Simulation summary

Within GW (G₀W₀@r2SCAN), a sheet of Al2Si2P3Br3 (space group P31m) (2 layers) is found to have a calculated electronic band gap of 3.64 eV.